Calculated properties

With rev-vdW-DF2//r²SCAN+rVV10, we obtain for HfCl4 on C-type (bixbyite) In2O3(111) after fluorination to 3.4 bridging F per square nanometre (coverage 0.56 per nm², intact) (remark: not checked against measurements; a bond of the surface opens) an adsorption energy (negative if bound) of -2.15 eV.
With LAK on r²SCAN geometries, we obtain for a Zn atom (neighbours O at 1.91, 1.97 and 2.03 Å; H at 1.67 Å; nearest metal Ga at 3.08 Å; 1.58 Å from the defect) at an O vacancy holding one H (charge -1; as H on metal; the missing O was bonded to 2 In, 1 Ga and 1 Zn; nearest metals Zn at 1.6 Å, Ga at 2.2 Å, In at 2.4 Å, Ga at 3.1 Å and In at 3.3 Å) in non-crystalline InGaZnO4 (remark: such values missed their lab check; a learned potential made the glass; metals trap two of the electrons, and in HSE06 such forms are almost never as stable as charge +1) a quadrupole coupling C_Q of ⁶⁷Zn of 13.3 MHz and a field-gradient asymmetry η of 0.57.
With r²SCAN-D4//ωB97X-D3(BJ), we obtain for gaseous PbH2 (name: lead dihydride) (remark: not checked against measurements) a vertical ionization energy of 8.92 eV, an adiabatic ionization energy (the cation is in loosely held pieces) of 6.78 eV, a vertical electron affinity of 1.11 eV, an adiabatic electron affinity of 1.16 eV and an anion vertical detachment energy of 1.14 eV.
Calculations on an O atom (of a hydroxyl; neighbours Zn at 2.03 Å (which has 4 O), In at 2.21 Å (5 O), In at 2.38 Å (7 O); H at 0.969 Å; 0.97 Å from the defect) at an O vacancy holding two H (charge +2; as one H on metal and a hydroxyl; the missing O was bonded to 3 In and 1 Zn; nearest metals Zn at 1.8 Å, In at 2.1 Å, In at 2.4 Å, In at 2.4 Å and Ga at 3.8 Å) in amorphous In-Ga-Zn oxide (In:Ga:Zn = 2:1:1) with r²SCAN ΔSCF (remark: a learned potential made the glass; without the cell's charged background, about 0.2 eV higher per unit of positive charge) yield a core-level O 1s binding-energy shift (relative to its element's mean in the defect-free film) of 1.83 eV.
With r2SCAN meta-GGA, we obtain for the recoil ejection of SiF from the surface of F-modified H-Si(111) (originally one H on each top Si, 0.9 F/nm² in place of H) (kick along the outward normal to the group SiF as a whole, which has 3 Si-Si bonds to the surface and whose Si lies 1.63 Å below the highest atom, 1.15 nm² cell at 0 K) (remark: this method missed its lab check on differences between elements' cohesive energies) a frozen-atom removal energy (to take neutral SiF far away with every atom frozen) of 6.29 eV.
Calculations on SiCl2_ads on rhodium (111) with detailed balance with unit sticking on optB88-vdW//rev-vdW-DF2 (remark: the same calculation in rev-vdW-DF2 missed its lab check on binding energies) yield a log10 of the desorption rate constant in s⁻¹ (200 °C) of -17.8, a log10 of the desorption rate constant in s⁻¹ (300 °C) of -11.8 and a log10 of the desorption rate constant in s⁻¹ (400 °C) of -7.6.
Calculations on acidic Si–C hydrolysis (cluster: Si(OH)F2-CH3, model for: low-k SiCOH, etchant: aq. H3O⁺) (3 further explicit waters, etchant at 1 mol/L, associative path) with ωB97M-V/C-PCM//B3LYP-D4 (remark: this method missed its lab check; probably too high, as the hydronium must stay beside the bond) yield a Gibbs energy barrier at 25 °C (largest rise from the reactants or any minimum reached first) of 197.3 kJ/mol and a log10 of the Eyring rate per bond in s⁻¹ (25 °C, 1 mol/L of etchant) of -21.8.
With RPBE + transition-state theory with r²SCAN vibrations, we obtain for the Zr atom adsorbed on the Si/Zr-terminated (001) surface of C49 ZrSi2 (ideal cut) (remark: the same calculation in r2SCAN missed its lab check on pure metals' adatoms; its lowest form is Zr on Si's site plus Si adatom; a lower path may exist; uses lower magnetic states in which it wasn't relaxed; this ideal face wouldn't be stable in equilibrium) a log10 of the defect's own diffusion coefficient in cm²/s at 300 °C (along [100]) of -13.1, a log10 of the surface mass-transport diffusivity δD in cm³/s at 100 °C (along [100], stoichiometric crystal) of -50.6, a log10 of the surface mass-transport diffusivity δD in cm³/s at 300 °C (along [100], stoichiometric crystal) of -36.3 and a log10 of the surface mass-transport diffusivity δD in cm³/s at 400 °C (along [100], stoichiometric crystal) of -32.4.
With rev-vdW-DF2, we obtain for the reaction Ni(CH3CH(CH2)NCHCHNCH(CH3)CH3)* → Ni* + CH3CH(CH2)NCHCHNCH(CH3)CH3* on Ni-terminated δ-Ni2Si(100) (axes b < a < c) (remark: this method puts whole depositions too far uphill) a reaction energy (each species adsorbed separately) of 0.19 eV.
With r2SCAN meta-GGA, we obtain for an interstitial lithium atom (Li_i) in NiSi (No. 62) (remark: not checked against measurements) a solution energy (against bulk Li) of 1.62 eV.
Calculations on the reaction O-AlMeCl* + H2O → O-AlCl(OH)* + CH4 (co-reactant's ligand exchange; following O-H* + AlMe2Cl → O-AlMeCl* + CH4; the grafted Al is bonded to one O and one OH of the surface) on α-cristobalite SiO2(101) with 4.9 single silanols per nm² (1.63 nm² cell) with transition-state theory on r²SCAN+rVV10 (remark: this method missed its lab check on barriers) yield a log10 of the rate of crossing the barrier in s⁻¹ (from the gas at 1 Torr, per free site, 300 °C) of 1.7, a log10 of the rate of crossing the barrier in s⁻¹ (from the gas at 1 Torr, per free site, 400 °C) of 1.6, a log10 of the rate constant of crossing the barrier in s⁻¹ (from the adsorbed state, 100 °C) of -1.4, a log10 of the rate constant of crossing the barrier in s⁻¹ (from the adsorbed state, 200 °C) of 1.4, a log10 of the rate constant of crossing the barrier in s⁻¹ (from the adsorbed state, 300 °C) of 3.2 and a log10 of the rate constant of crossing the barrier in s⁻¹ (from the adsorbed state, 400 °C) of 4.5.
With PBE0-D3(BJ)//ωB97X-D3(BJ), we obtain for the polar dissociation of an isolated RuOBr2 molecule to RuBr2⁺ and O⁻ by electron impact (remark: not checked against measurements; a ground state's spin is unsure) a thermochemical threshold energy at 0 K of 12.00 eV.
With r²SCAN ΔSCF on r²SCAN+rVV10 geometries, we obtain for a Xe atom (bonded to Ru of the surface) of reacted XeF2 (split into Xe (on Ru) and 2 × F (on Ru)) on clean (0001) surface of ruthenium (coverage 0.99 per nm²) (remark: not checked against measurements; other products may be lower) a core-level Xe 3d5/2 binding-energy shift (relative to Xe bonded to 2 F in gaseous XeF2, after adding the adsorbate-free surface's work function) of -4.44 eV, an initial-state part of the Xe 3d5/2 shift (relative to Xe bonded to 2 F in gaseous XeF2, after adding the adsorbate-free surface's work function) of -1.91 eV and a final-state (screening) part of the Xe 3d5/2 shift (relative to Xe bonded to 2 F in gaseous XeF2, after adding the adsorbate-free surface's work function) of -2.53 eV.
Calculations on Zn_i in amorphous Al2SiO5 (charge +2, mean over cells) with r2SCAN meta-GGA (remark: not checked against measurements; a learned potential made the glass) yield a barrier to migrate 10 Å from its lowest site of 2.21 eV.
Calculations on the reaction PH3(g) → PH2* + H* (dissociative adsorption) at the two atoms of one dimer (bare Si and bare Si) on clean Si(001)-(2×1) with one subsurface C atom just below the reaction site (2.36 nm² cell) with r²SCAN+rVV10 (remark: not checked against measurements; the adsorbed state is at another site) yield an adsorption energy before reaction (negative if bound) of -1.20 eV.
With LAK on r²SCAN geometries, we obtain for an O atom (bonded to 4 In at 2.09 to 2.45 Å) in amorphous In-Zn oxide (In:Zn = 1:1) (defect-free, quenched sample 3) (remark: such values missed their lab check; a learned potential made the glass) a quadrupole coupling C_Q of ¹⁷O of -2.06 MHz.
Calculations on an ordered monolayer of the phosphonic acid C12H27O3P (R-PO(OH)2 → RPO3H* + H*, R = dodecyl, H* on a surface anion) on bare monoclinic HfO2(-111) (2.29 molecules per nm², 1 per cell) with optB88-vdW on rev-vdW-DF2 geometries (remark: this kind of calculation missed its lab check; such changes were mostly too negative; protons moved, so the layer isn't quite the equation's product) yield a change in work function on coating (the step in the vacuum level, with no band bending) of -1.30 eV.
Calculations on rutile-structured TiO2 with 1 magnesium substituted for titanium and 1 missing oxygen atom per 8 formula units (lowest arrangement found, (110) film at +2% biaxial strain, space group P1, the ideal rutile cell's axes a ≤ b, single domain at 0 K and fixed strain) with DFT-LDA (remark: the same calculation in r2SCAN+rVV10 missed its lab check; for one orientation of the dopants; the cell is polar, so this may be a frozen ferroelectric's response; r2SCAN+rVV10 missed a lab check of how strain shifts anatase's soft mode; undoped rutile TiO2 comes out much too soft) yield a polarization induced by 1 MV/cm (normal to the film, in the softer sense) of 4.08 μC/cm² and an energy density stored at 1 MV/cm (normal to the film, in the softer sense) of 2.04 J/cm³.
Calculations on the reaction [C6H5S]* + Mo(CO)6 → [C6H5S]Mo(CO)5* + CO at a full inhibitor layer of benzenethiol (bound by PhSH + NH2* → C6H5S* + NH3; 3.4 per nm²) on a-Si3N4 surface bearing 4.3 NH2 groups and 4.3 NH groups per nm² (1.16 nm² cell) with r²SCAN+rVV10 (remark: not checked against measurements; its edge-sharing tetrahedra may be unusually reactive; one patch of a glass that a learned potential made; the slab has a lower form) yield a reaction energy (from the separated reactants to the adsorbed products) of 1.54 eV.
With r²SCAN+rVV10 on r²SCAN geometries, we obtain for Tl_i in amorphous SiO2 (Fermi level at mid-gap) (remark: not checked against measurements; a learned potential made the glass) a most stable charge state of 1 e.
With RPBE at r²SCAN's lattice, we obtain for Ge on Y's site next to N on O's site in cubic Y2O3 (Ia-3) (charge +4, C1 symmetry, local vibrational mode: the 2nd highest of 4 found about its light atoms, an asymmetric O-N-O stretch) (remark: its lab check passed, but had no case like this) a harmonic wavenumber of 667 cm-1.
Calculations on a brookite TiO2 supercell of 8 formula units with 2 Ti replaced by In and 1 O removed (lowest arrangement found, stress-free) with DFT (PBEsol) (remark: the same calculation in r2SCAN+rVV10 missed its lab check; these methods wrongly put other TiO2 phases below rutile; the brookite cell's phonons weren't tested) yield an energy relative to the rutile phase of -7.9 meV per formula unit.
Calculations on gaseous BCl(NHtBu) (name: (tert-butylamido)chloroboron) with ωB97M-V//ωB97X-D3(BJ) (remark: not checked against measurements) yield an adiabatic electron affinity of 0.76 eV.
Calculations on the 180° DW on (11-20) in wurtzite-type Al0.917Y0.083N (the armchair inversion boundary, one random arrangement of 240 sites) with LDA on r²SCAN+rVV10 geometries (remark: not checked against measurements) yield a wall energy of 252 mJ/m² and a mean barrier for the wall to move one step, held flat of 262 mJ/m².